DFT results

In2Ga2AlP5 (Cm), neutral P vacancy (site 5 of 5), 30-atom cell, from the pure elements by LDA (remark: doubtful: it includes the strain energy of another functional's geometry) → formation energy 3.27 eV
Sc2AlGaO6 (R3) by PW91 → calculated band gap 4.30 eV
GaAlO3 (R3c), (11-20) surface, 4.9 Å film by PBEsol+D3 (remark: doubtful: it includes the strain energy of another functional's geometry) → surface energy 2.13 J/m2
BeGeAs2 (R3m), (11-20) surface, 3.9 Å film by PBEsol (remark: doubtful: it includes the strain energy of another functional's geometry) → surface energy 0.74 J/m2
In2GaPAs2 (P1), neutral Ga vacancy (next to 4 As), 24-atom cell by PBE (remark: doubtful) → net spin moment of the cell 0.204 μB, largest spin moment on one atom 0.042 μB
(11-20)-oriented NaInSe<sub>2</sub> surface (R-3m, No. 166), 6.0 Å thin film by MACE-MPA-0 (machine-learned potential) → surface energy 0.41 J/m2
MnPS<sub>3</sub>, 2D sheet by PBEsol (remark: not the ground state; doubtful) → lattice constant a 5.967 Å
WMo<sub>2</sub>S<sub>3</sub>Se<sub>3</sub>, 2D sheet by PBE → formation energy -0.76 eV/atom
(110)-oriented zinc blende InBi surface, 14.5 Å thin film by PW91 (remark: doubtful) → density of states within about 0.2 eV of the Fermi level 0.049 states/eV per atom
CaMgF<sub>4</sub> (P4/mmm, No. 123), Ag substitutional on Ca, substituted fraction x = 1/4 by PBE (remark: doubtful: it includes the strain energy of another functional's geometry) → substitution energy 9.03 eV
NbS<sub>2</sub>, neutral Nb vacancy in a sheet, 36-atom simulation cell by PBE → work function 6.11 eV
FeCoO<sub>4</sub> (P2/m, No. 10), 2D sheet, layer count 1 by optB88-vdW → density of states within about 0.2 eV of the Fermi level 0.607 states/eV per atom, spin polarisation near the Fermi level -87.25 %, largest spin moment on one atom 2.037 μB
Sr<sub>2</sub>SnBiP<sub>2</sub> (P4mm, No. 99) by MACE-MPA-0 (machine-learned potential) → shear modulus (Hill average) 10.19 GPa, Young's modulus (Hill average) 27.92 GPa, elastic constant C11 68.68 GPa, elastic constant C12 37.34 GPa, elastic constant C13 18.51 GPa, elastic constant C33 47.27 GPa
La2SbF2Cl (P4mm), neutral F vacancy, 24-atom cell by PBEsol+D3 → net spin moment of the cell 0.972 μB, largest spin moment on one atom 0.212 μB
ZrSnS<sub>4</sub> (P3m1, No. 156), In substitutional on Sn, substituted fraction x = 1/4 by LDA (remark: doubtful: it includes the strain energy of another functional's geometry) → substitution energy 0.74 eV
(100)-oriented NiSn surface (Pnma, No. 62), 8.8 Å thin film by r2SCAN+rVV10 → surface energy 1.57 J/m2
LiAg2Br3 (Cmmm) by PBEsol → volume 22.4 Å³/atom
(10-10)-oriented MgAl surface (R-3m, No. 166), 8.8 Å thin film by EAM (force field) → surface energy 0.71 J/m2
(100)-oriented SrBiO<sub>2</sub>I surface (Cmcm, No. 63), 5.9 Å thin film by HSEsol → ionization energy 7.13 eV
Hg4ZnSe5 (Cm), neutral Se vacancy (site 2 of 5), 30-atom cell, from the pure elements by PET-MAD-S 1.6 (machine-learned potential) → formation energy 1.59 eV
L12 Pd<sub>3</sub>Au, neutral Au vacancy, Au-rich case, periodic cell with 32 atoms by r²SCAN → formation energy 1.61 eV
In<sub>2</sub>Al<sub>3</sub>Ga<sub>3</sub>As<sub>8</sub> (C2, No. 5) by PET-OMat-S (machine-learned potential) → formation energy -0.34 eV/atom
GaBP<sub>2</sub> (R3m, No. 160), neutral Ga vacancy, 28-atom simulation cell by PBEsol → mean outward shift of the defect site's first shell of neighbours -0.326 Å, largest shift of a host atom 0.449 Å
Ir4In5Ga3 (P-43m), Cd substituting for Ga, 1 in 6 by PBEsol → density of states within about 0.4 eV of the Fermi level 0.427 states/eV per atom
orthorhombic CaCl<sub>2</sub> (Pnnm, No. 58), Te substitutional on Cl, substituted fraction x = 1/16 by PBEsol → net spin moment of the cell 1 μB, largest spin moment on one atom 0.435 μB
Cd8Te3Se5 (Cm) by PBEsol → volume 30.9 Å³/atom
tetragonal spinel ZnMn<sub>2</sub>O<sub>4</sub>, neutral Zn vacancy, 28-atom simulation cell by PBEsol (remark: not the ground state) → net spin moment of the cell 26 μB, largest spin moment on one atom 3.131 μB
ordered InP<sub>0.5</sub>As<sub>0.5</sub> (P3m1, No. 156) by revTPSS (remark: doubtful: it includes the strain energy of another functional's geometry) → formation energy -0.15 eV/atom
Mo4S3Te5 (Pm), Se substituting for S (site 3 of 3), 1 in 6 by optB88-vdW (remark: doubtful: it includes the strain energy of another functional's geometry) → substitution energy 0.71 eV
(11-20)-oriented ordered W<sub>0.5</sub>Mo<sub>0.5</sub>N surface (P-6m2, No. 187), 5.7 Å thin film by PBEsol → surface energy 2.17 J/m2
ordered Mg<sub>0.5</sub>Zn<sub>0.5</sub>O (R-3m, No. 166), Bi substitutional on Zn, substituted fraction x = 1/8 by r2SCAN+D4+SOC (remark: doubtful: it includes the strain energy of another functional's geometry) → substitution energy 5.66 eV
(0001)-oriented Al<sub>2</sub>O<sub>3</sub> surface (P3<sub>1</sub>21, No. 152), 5.5 Å thin film by r²SCAN → electron affinity 3.03 eV; vs measured: Al2O3 (phase not stated): electron affinity = 1.35 eV